Calculated properties

DD-PBE0 on r2SCAN+rVV10 geometries predicts that a cell of 16 MgO formula units in the NaCl structure with 2 Be substituting for Mg (lowest arrangement found, stress-free, space group Cc) (remark: not checked against measurements) has a computed band gap E_g of 7.8 eV.
PW6B95-D3(BJ)//ωB97X-D3(BJ) gives the reaction of Al(CH3)3 with H2O2 to form Al(CH3)2(OOH) and CH4 in the gas phase (remark: the same calculation in ωB97M-V missed its lab check on activation energies) a 298 K activation enthalpy for the singlet channel measured from the separated-reactant asymptote of -8.8 kJ/mol.
ωB97M-V/SMD//B3LYP-D4 gives the transition state of the first step in aqueous-phase Ga-As cleavage of the GaAs model compound Ga(OH)2(H2O)-AsH2 by H2O (6 further explicit waters, in pure water, hydrolysis; at this point: H transfer) a WBI of the Ga–As bond to the leaving group of 0.78, an IAO charge on the central Ga atom of 1.14 e and a leaving As atom charge (IAO) of 0.12 e.
r2SCAN+rVV10 gives Sc-substituted Pbca Hf0.5Zr0.5O2 (antipolar orthorhombic), Sc/(all cations) = 6.25%, compensating O vacancy site fraction = 1.56% (on a (001) polar-phase template at +2% epitaxial strain, in its own energetically favored orientation, one Hf15Zr15Sc2O63 quasirandom configuration) (remark: not checked against measurements) a shortest pseudocubic lattice parameter of 4.939 Å, an intermediate edge length of the pseudocubic cell of 5.141 Å and a largest of the three pseudocubic cell lengths of 5.346 Å.
TASK gives an N vacancy near the interface of a SiO2 layer on the polar faces of GaN (interface 1 (SiO2 on Ga-polar GaN(0001)), 1.3 Å into the GaN) (remark: one site in one model; shallow levels aren't counted; the defect moves or rebonds away from this site; includes a wider rearrangement of the stack; its rebonding leaves an atom further out short of a bond) a most stable defect charge state with the Fermi energy at the valence-band maximum of GaN of 3 e and a thermodynamically stable charge state at E_F = E_CBM in GaN of -1 e.
RPBE ΔSCF on r2SCAN+rVV10 geometries predicts that a Si atom (bonded to 3 C and N) of intact adsorbed SiMe3(NMe2) on bare CoSi2(111), ending in a Si-Co-Si trilayer (coverage 0.91 per nm²) (remark: its lab check passed, but had no case like this; the hole is probably overscreened in this small cell) has a Si 2p3/2 binding energy (referenced to the Fermi level, calibrated to one measured line) of 101.23 eV and a Si 2p3/2 relative binding energy (substrate line set to zero) of 1.74 eV.
rev-vdW-DF2 predicts that CH3O on Al-terminated θ-CuAl2(001) has a smallest bond length between O of the adsorbate and Al of the surface of 1.89 Å, an intra-adsorbate C–H bond length of 1.10 Å and an intra-adsorbate C–O bond length of 1.45 Å.
DFT (r2SCAN) gives oxygen vacancy in 2:3:1 amorphous In-Ga-Zn oxide (In:Ga:Zn cation ratio) (number of atoms: 174, sample index: 2) (remark: a learned potential made the glass; not checked against measurements) a mean energy over all O sites relative to the most stable form found, charge +2, each only locally relaxed of 2.05 eV and a SD of the energy distribution over all O sites, charge +2, each site only locally relaxed of 0.79 eV.
r2SCAN+rVV10//rev-vdW-DF2 predicts that solid Zr(C6H7N2)2(NMe2)2 (C6H7N2 has SMILES CN=c1cccc[n-]1) (molecular crystal, space group Fdd2, 2 formula units per primitive cell, hypothetical packing copied from the Ti analogue) (remark: the same calculation in rev-vdW-DF2 missed its lab check on differences between like compounds) has a static sublimation energy without vibrational contributions of 137.2 kJ/mol and an approximate solid-to-gas enthalpy change at 298 K (static energy change − 2RT) of 132.3 kJ/mol.
r2SCAN + transition-state theory gives interstitial H in amorphous In-Ga-Zn oxide (In:Ga:Zn = 2:1:2) (161-atom sample no. 1) (remark: a learned potential made the glass; the activation energy is too high, to judge by measurements) a log10 diffusion coefficient (cm²/s) of the defect with charge +1 at T = 100 °C of -16.4, a log10 diffusion coefficient (cm²/s) of the defect with charge +1 at T = 200 °C of -13.0, a log10 diffusion coefficient (cm²/s) of the defect with charge +1 at T = 300 °C of -10.8 and a log10 diffusion coefficient (cm²/s) of the defect with charge +1 at T = 400 °C of -9.3.
HISS predicts that a vacancy on the O sublattice (VO) in ZnGaInO4 (P2/m) (ordered-cation cell, O site, neighbours 1 Ga + 3 In, d_avg = 2.15 Å, M = 0 μB (q = +2), M = 1 μB (q = +1), metastable at q = +1) (remark: one charge is never the lowest (negative U); such values missed their lab check) has an E(q = +2, R_eq of q = +1) − E(q = +2, R_eq of q = +2) of 1.13 eV, a S_HR in charge state +2, from the geometry of charge state +1 of 42, an accepting-mode phonon energy ħΩ for charge state +2, along the +2/+1 configuration coordinate of 23 meV, an accepting-mode phonon energy ħΩ for charge state +1, along the +2/+1 configuration coordinate of 21 meV and an emission bandwidth at 0 K for hole capture by a center of charge +1 of 0.47 eV.
PBE0-D3(BJ) on r2SCAN+rVV10 geometries gives the reaction Ta-O + HF → Ta-F + H-O of one molecule with one Ta-O bond in amorphous Ta2O5 (at one 1.84 Å bond picked as typical, with the attacked Ta bonded to 6 O, and the leaving O to 2 Ta at an angle of 145° to the bond) (remark: the same calculation in r2SCAN+rVV10 missed its lab check on reaction energies; a learned potential made the glass; other bonds change too; the search is unsure in glasses with a metal; the attacked bond doesn't fully break) an E(product) − E(empty glass) − E(free molecule) of 0.20 eV.
harmonic transition-state theory on RPBE//rev-vdW-DF2 gives the reaction SiCl4* → SiCl3* + Cl* on Si-terminated C49-TiSi2(021) (axes a < c < b) (remark: DFT didn't follow the whole path; the reactant is unbound in this method, so this means little) a log₁₀ of the forward rate constant k_f (s⁻¹) at 200 °C of 1.8, a log₁₀ of the forward rate constant k_f (s⁻¹) at 300 °C of 3.6 and a log₁₀ of the forward rate constant k_f (s⁻¹) at 400 °C of 4.9.
rev-vdW-DF2 with HSE06 band edges gives Ga on Ti's site in tetragonal BaTiO3 (P4mm) (with the pure elements as reservoirs) (remark: the perfect host is probably unstable at 0 K; not checked against measurements) a formation energy ΔE_f with the Fermi level at the center of the bandgap of 4.94 eV and a ground-state defect charge for E_F − E_V = E_g/2 of -1 e.
B2GP-PLYP-D3(BJ)//ωB97X-D3(BJ) predicts that the removal of one chlorine atom from an isolated AuCl(C2H4) molecule to leave Au(C2H4) (remark: not checked against measurements) has a bond cleavage energy at 0 K of 4.47 eV.
PBE0-D3(BJ) on r2SCAN+rVV10 geometries gives the reaction Si-N + H2O → Si-OH + H-N of one molecule with one Si-N bond in non-crystalline SiBCN with 8 atom % H (represented by Si28B24N54C8H10) (lowest identified by screening such bonds) (remark: barely checked against measurements; the glass is a bond-switching model; this glass's gap and easiest reactions may be those of defects; probably about 0.2 eV too low, to judge by coupled cluster on molecules; the molecule may have easier ways to react) a saddle-point energy (isolated molecule + pristine glass taken as zero) of -0.59 eV.
DFT (r2SCAN) predicts that an O atom (bonded to 4 In; 2.60 Å from the defect) at an O vacancy holding one H (charge +1; as H on metal; the missing O was bonded to 4 In; nearest metals In at 1.9 Å, In at 2.3 Å, In at 2.3 Å, In at 2.4 Å and In at 3.8 Å) in amorphous mixed oxide of indium, gallium and zinc in the atomic proportions 5:1:6 (remark: not checked against measurements; a learned potential made the glass; without the cell's charged background, about 0.2 eV higher per unit of positive charge; with the core hole its sign may differ) has an O 1s BE shift (initial state only) vs. mean O BE of the defect-free film of 0.50 eV and an initial-state ΔBE(O 1s) vs. the same atom without the defect of 0.42 eV.
optB88-vdW//rev-vdW-DF2 gives the dissociation of adsorbed PF3 into adsorbed PF2 and F on the Al/Rh-terminated RhAl(110) surface (remark: not checked against measurements) a reaction energy with each species adsorbed separately of -0.23 eV.
LAK predicts that Lu5Si3C (P63/mcm) (r²SCAN geometry) has a ρλ along the a axis at constant λ of 52.2 ×10⁻¹⁶ Ω m², a resistivity–mean free path product for transport along c, constant-λ approximation of 14.8 ×10⁻¹⁶ Ω m² and a ratio λ/⟨σ⟩ of mean free path to direction-averaged conductivity (constant λ) of 28.3 ×10⁻¹⁶ Ω m².
hybrid DFT (HSE06) gives interstitial N inside the layer in free-standing monolayer 2H-WS2 (remark: the same atoms are lower as another defect; a charge is only barely stable; such values missed their lab check) a charge-state transition level (+1/0) referenced to the VBM of 0.04 eV, a charge-state transition level (+1/0) under the CBM of 2.32 eV and an ε(+1/0) − E_vac of -6.07 eV.
optB88-vdW//rev-vdW-DF2 gives Ta(N(CH3)2)4 → Ta(N(CH3)2)3 + N(CH3)2 (all species adsorbed, Al3Ta(110), Al termination) (remark: the same calculation in rev-vdW-DF2 missed its lab check; the barrier may be too low, as DFT didn't follow the whole path) a forward activation barrier from the adsorbed reactant of 0.56 eV.
binary-encounter-Bethe (BEB) theory on Hartree-Fock orbitals with an ωB97M-V threshold predicts that gaseous Ru(CO)3(thf) (name: tricarbonyl(tetrahydrofuran)ruthenium) (remark: not checked against measurements; Hartree-Fock's electronic state may differ from DFT's) has an electron-impact TICS at 50 eV of 21.8 Å², an electron-impact TICS at 70 eV of 24.0 Å², an electron-impact TICS at 100 eV of 24.2 Å², an electron-impact TICS at 200 eV of 20.2 Å², an electron-impact TICS at 500 eV of 12.4 Å² and an electron-impact TICS at 1000 eV of 7.62 Å².
binary-encounter-Bethe (BEB) theory on Hartree-Fock orbitals with an ωB97M-V threshold predicts that gaseous In(tBu)2 (name: bis(tert-butyl)indium) (remark: not checked against measurements) has an electron-impact ionisation rate coefficient for Maxwellian electrons at kT = 2 eV of 1.5e-15 m³/s, an electron-impact ionisation rate coefficient for Maxwellian electrons at kT = 3 eV of 7.9e-15 m³/s, an electron-impact ionisation rate coefficient for Maxwellian electrons at kT = 5 eV of 4e-14 m³/s and an electron-impact ionisation rate coefficient for Maxwellian electrons at kT = 10 eV of 1.9e-13 m³/s.
DFT-PBEsol predicts that Ruddlesden-Popper Ca2ZrO4 ((001) film at -2% biaxial strain, space group Pbca) (remark: not checked against measurements) has a lowest zone-center optical phonon frequency of the 28-atom cell without LO-TO splitting of 81 cm^-1 and a maximum optical phonon frequency at Γ (28-atom cell, LO–TO splitting neglected) of 765 cm^-1.